Computed values

1. germanium at the Σ9 (114)[1-10] symmetric tilt grain boundary in bcc molybdenum, one solute atom per 0.84 nm²: RPBE (remark: the same calculation in r2SCAN missed its lab check) solute binding energy at the most stable site relative to a substitutional site in bulk Mo, negative if bound -1.02 eV
2. Cl at the Mo/TiN coincidence phase boundary, (110) plane of Mo against the N-terminated (111) plane of TiN, substituting on the most compressed Mo site, one solute atom per 0.98 nm², matched at 14:13 surface cells, rotated by 0.8°, TiN strained by 0.2% and -2.7%: r2SCAN (remark: not checked against measurements; an idealized interface, with no sites tried inside the TiN) segregation energy relative to a substitutional site in bulk Mo (negative = favorable segregation) -0.92 eV
3. Ti solute at the CSL-matched Mo(110)‖Ru(0001) interface, substituting on the most compressed Mo site, one solute atom per 1.05 nm², matched at 15:16 surface cells, rotated by 24.7°, Ru strained by 3% and 0.9%: r2SCAN (remark: not checked against measurements; an idealized interface, with no sites tried inside the Ru) segregation energy relative to a substitutional site in bulk Mo (negative = favorable segregation) 0.01 eV
4. Cu at the coincidence interface of Mo(110) with β-Si3N4(0001), substituting on the most open Mo site, one solute atom per 1.05 nm², matched at 15:2 surface cells, rotated by 19.5°, Si3N4 strained by 3.6% and 1.5%: r2SCAN (remark: not checked against measurements; an idealized interface, with no sites tried inside the Si3N4) segregation energy relative to a substitutional site in bulk Mo (negative = favorable segregation) -0.76 eV
5. Cl impurity at the Mo(110)/bcc-Ta(110) coincidence-site-lattice interface, substituting on the most open Mo site, one solute atom per 0.63 nm², matched at 9:8 surface cells, rotated by 19.5°, Ta strained by 1.1% and 1.1%: r2SCAN (remark: not checked against measurements; an idealized interface, with no sites tried inside the Ta; an atom of the conductor has entered the other material) segregation energy relative to a substitutional site in bulk Mo (negative = favorable segregation) -1.84 eV
6. Ta at the Mo(110)/N-terminated wurtzite AlN(000-1) coincidence interface, substituting on the most open Mo site, one solute atom per 0.84 nm², matched at 6:5 surface cells, rotated by 19.5°, AlN strained by 1.4% and -0.6%: r2SCAN (remark: not checked against measurements; an idealized interface, with no sites tried inside the AlN) segregation energy relative to a substitutional site in bulk Mo (negative = favorable segregation) 0.09 eV
7. In at the Mo(110)/α-Al2O3(0001) coincidence interface with Al-terminated α-Al2O3, one solute atom per 0.77 nm², matched at 11:4 surface cells, rotated by 7.1°, Al2O3 strained by 2.4% and -3.9%: r2SCAN (remark: not checked against measurements; an idealized interface, with no sites tried inside the Al2O3; the cell's two interfaces act on each other across the thin layer) solute binding energy at the most stable site relative to a substitutional site in bulk Mo, negative if bound -1.20 eV
8. Nb at the coincidence interface of Mo(110) with Ta-terminated WC-type TaN(0001), one solute atom per 1.05 nm², matched at 15:14 surface cells, rotated by 0.4°, TaN strained by 1.4% and -0.7%: r2SCAN (remark: not checked against measurements; an idealized interface, with no sites tried inside the TaN) solute binding energy at the most stable site relative to a substitutional site in bulk Mo, negative if bound 0.04 eV